Calculated properties

We ran HSE06 on interfacial sulfur impurity on silicon lattice sites, CoSi2(110) on Si(110) (1.59×10¹⁴ atoms/cm²) (remark: the contact is strongly strained; an idealized interface; the same calculation in r2SCAN failed its lab check) and found that its energy relative to the main interface site (in place of Si, in the interior of Si) is 1.63 eV, its energy relative to the main interface site (in place of Si, in the third atomic layer of Si) is 1.04 eV, its energy relative to the main interface site (in place of Si, in the first atomic layer of Si) is 0.00 eV and its energy relative to the main interface site (in place of Si, in the interior of CoSi2) is 0.51 eV.